Calculated properties

crystal, theory, remark, result
a single Mg adatom on Ta(110), transition-state theory on r2SCAN+rVV10, "this method missed its lab check on barriers; only a scale, as the barrier is under 3 kT", single-path hopping rate in the most favourable direction at 100 °C 9.2e+10 s⁻¹; single-path hopping rate in the most favourable direction at 250 °C 2.1e+11 s⁻¹; single-path hopping rate in the most favourable direction at 400 °C 3.2e+11 s⁻¹
lone Si ad-atom on Rh(100), transition-state theory on r2SCAN+rVV10, this method missed its lab check on barriers; the program warned about an electronic state, single-path hopping rate in the most favourable direction at 25 °C 8.6e-11 s⁻¹; single-path hopping rate in the most favourable direction at 100 °C 3.6e-06 s⁻¹; single-path hopping rate in the most favourable direction at 250 °C 0.66 s⁻¹; single-path hopping rate in the most favourable direction at 400 °C 550 s⁻¹
lone Ir ad-atom on Hf(0001), transition-state theory on PBEsol, the same calculation in r2SCAN+rVV10 missed its lab check on barriers, single-path hopping rate in the most favourable direction at 25 °C 300000 s⁻¹; single-path hopping rate in the most favourable direction at 100 °C 7.5e+06 s⁻¹; single-path hopping rate in the most favourable direction at 250 °C 2.9e+08 s⁻¹; single-path hopping rate in the most favourable direction at 400 °C 2.2e+09 s⁻¹
lone Ag ad-atom on Nb(100), transition-state theory on RPBE with r2SCAN+rVV10's prefactor, the same calculation in r2SCAN+rVV10 missed its lab check on barriers, single-path hopping rate in the most favourable direction at 25 °C 450000 s⁻¹; single-path hopping rate in the most favourable direction at 100 °C 9.5e+06 s⁻¹; single-path hopping rate in the most favourable direction at 250 °C 3.1e+08 s⁻¹; single-path hopping rate in the most favourable direction at 400 °C 2.1e+09 s⁻¹
Co adatom on pseudomorphic 2 ML Mo/Ru(0001), transition-state theory on r2SCAN+rVV10, not checked against measurements; functionals disagree on its spin; the added element's arrangement is assumed, single-path hopping rate in the most favourable direction at 25 °C 3.7e+08 s⁻¹; single-path hopping rate in the most favourable direction at 100 °C 2.1e+09 s⁻¹; single-path hopping rate in the most favourable direction at 250 °C 1.5e+10 s⁻¹; single-path hopping rate in the most favourable direction at 400 °C 4.4e+10 s⁻¹
lone Cr ad-atom on Al(110), transition-state theory on r2SCAN+rVV10, "this method missed its lab check on barriers; the adatom is metastable, as it's lower once it enters or rearranges the surface", single-path hopping rate in the most favourable direction at 25 °C 13000 s⁻¹; single-path hopping rate in the most favourable direction at 100 °C 630000 s⁻¹; single-path hopping rate in the most favourable direction at 250 °C 5.3e+07 s⁻¹; single-path hopping rate in the most favourable direction at 400 °C 6.2e+08 s⁻¹
lone Y ad-atom on Pt(100), transition-state theory on RPBE with r2SCAN+rVV10's prefactor, the same calculation in r2SCAN+rVV10 missed its lab check on barriers, single-path hopping rate in the most favourable direction at 25 °C 0.029 s⁻¹; single-path hopping rate in the most favourable direction at 100 °C 18 s⁻¹; single-path hopping rate in the most favourable direction at 250 °C 29000 s⁻¹; single-path hopping rate in the most favourable direction at 400 °C 1.7e+06 s⁻¹
one Ag adatom on strained Mo(110) (ε_xx = ε_yy = +1.5%), transition-state theory on PBEsol with r2SCAN+rVV10's prefactor, not checked against measurements, single-path hopping rate in the most favourable direction at 25 °C 3.1e+08 s⁻¹; single-path hopping rate in the most favourable direction at 100 °C 1.4e+09 s⁻¹; single-path hopping rate in the most favourable direction at 250 °C 8.2e+09 s⁻¹; single-path hopping rate in the most favourable direction at 400 °C 2.1e+10 s⁻¹
lone Sn ad-atom on Au(111), transition-state theory on PBEsol with r2SCAN+rVV10's prefactor, the same calculation in r2SCAN+rVV10 missed its lab check on barriers, single-path hopping rate in the most favourable direction at 25 °C 1.5e+10 s⁻¹; single-path hopping rate in the most favourable direction at 100 °C 3.8e+10 s⁻¹
single Zn adatom on F-terminated Si(111) (one F per surface Si atom), transition-state theory on HSE06//r2SCAN+rVV10, "the same calculation in r2SCAN+rVV10 missed its lab check on barriers; an idealized termination; the prefactor is assumed, and may be tenfold off; only a scale, as the barrier is under 3 kT", single-path hopping rate in the most favourable direction at 25 °C 4.9e+12 s⁻¹; single-path hopping rate in the most favourable direction at 100 °C 6.5e+12 s⁻¹; single-path hopping rate in the most favourable direction at 250 °C 9.5e+12 s⁻¹; single-path hopping rate in the most favourable direction at 400 °C 1.3e+13 s⁻¹
lone Si ad-atom on Ag(100), transition-state theory on RPBE with r2SCAN+rVV10's prefactor, the same calculation in r2SCAN+rVV10 missed its lab check on barriers, single-path hopping rate in the most favourable direction at 25 °C 0.026 s⁻¹; single-path hopping rate in the most favourable direction at 100 °C 19 s⁻¹; single-path hopping rate in the most favourable direction at 250 °C 37000 s⁻¹; single-path hopping rate in the most favourable direction at 400 °C 2.5e+06 s⁻¹
Bi_1 on clean InP(110), transition-state theory on rev-vdW-DF2 with r2SCAN+rVV10's prefactor, the same calculation in r2SCAN+rVV10 missed its lab check on barriers, single-path hopping rate in the most favourable direction at 25 °C 5.4e+07 s⁻¹; single-path hopping rate in the most favourable direction at 100 °C 4.2e+08 s⁻¹; single-path hopping rate in the most favourable direction at 250 °C 4.4e+09 s⁻¹; single-path hopping rate in the most favourable direction at 400 °C 1.6e+10 s⁻¹
single Mn adatom supported on a MoSe2 monolayer sheet, transition-state theory on r2SCAN+rVV10, this method missed its lab check on barriers, single-path hopping rate in the most favourable direction at 25 °C 9.4e+08 s⁻¹; single-path hopping rate in the most favourable direction at 100 °C 5e+09 s⁻¹; single-path hopping rate in the most favourable direction at 250 °C 3.4e+10 s⁻¹; single-path hopping rate in the most favourable direction at 400 °C 1e+11 s⁻¹
single Os adatom supported on a MoTe2 monolayer sheet, transition-state theory on r2SCAN+rVV10, "this method missed its lab check on barriers; the adatom is metastable, as it's lower once it enters or rearranges the surface", single-path hopping rate in the most favourable direction at 25 °C 2.9e-12 s⁻¹; single-path hopping rate in the most favourable direction at 100 °C 2.3e-07 s⁻¹; single-path hopping rate in the most favourable direction at 250 °C 0.089 s⁻¹; single-path hopping rate in the most favourable direction at 400 °C 110 s⁻¹
lone Ga ad-atom on W(100), transition-state theory on PBEsol with r2SCAN+rVV10's prefactor, the same calculation in r2SCAN+rVV10 missed its lab check on barriers, single-path hopping rate in the most favourable direction at 25 °C 1.9e-09 s⁻¹; single-path hopping rate in the most favourable direction at 100 °C 3.9e-05 s⁻¹; single-path hopping rate in the most favourable direction at 250 °C 3.2 s⁻¹; single-path hopping rate in the most favourable direction at 400 °C 1700 s⁻¹
single Au adatom supported on a WS2 monolayer sheet, transition-state theory on r2SCAN+rVV10, "this method missed its lab check on barriers; the prefactor is assumed, and may be tenfold off", single-path hopping rate in the most favourable direction at 25 °C 1.2e+11 s⁻¹; single-path hopping rate in the most favourable direction at 100 °C 3.3e+11 s⁻¹
lone Ta ad-atom on Os(0001), transition-state theory on r2SCAN+rVV10, this method missed its lab check on barriers, single-path hopping rate in the most favourable direction at 25 °C 190 s⁻¹; single-path hopping rate in the most favourable direction at 100 °C 20000 s⁻¹; single-path hopping rate in the most favourable direction at 250 °C 4.1e+06 s⁻¹; single-path hopping rate in the most favourable direction at 400 °C 7.8e+07 s⁻¹
lone Ti adatom on 3% biaxially compressed Cu(110), transition-state theory on r2SCAN+rVV10, "not checked against measurements; the adatom is metastable, as it's lower once it enters or rearranges the surface", single-path hopping rate in the most favourable direction at 25 °C 2.5e+09 s⁻¹; single-path hopping rate in the most favourable direction at 100 °C 1e+10 s⁻¹; single-path hopping rate in the most favourable direction at 250 °C 5e+10 s⁻¹; single-path hopping rate in the most favourable direction at 400 °C 1.2e+11 s⁻¹